crystal, symmetry, theory, remark, formation energy [eV/atom]
SnSi7C4, P3m1, PET-MAD-S 1.6 (machine-learned potential), doubtful: it includes the strain energy of another functional's geometry, 0.15
Ga3P2As, Imm2, DFT (r2SCAN), doubtful: it includes the strain energy of another functional's geometry, -0.50
Tl2ClI, Amm2, rev-vdW-DF2, -, -0.95
TaBaSe2, P-6m2, DFT (PBEsol), -, -0.72
PbSrNF, R3m, PBE+SOC, -, -1.58
HfCoSi, F-43m, DFT (r2SCAN), doubtful: it includes the strain energy of another functional's geometry, -0.53
Pb2ZrTiO6, Fm-3m, vdW-DF, -, -2.62
Sb2TiFeO6, Pmm2, DFT (PBE), not the ground state, -1.68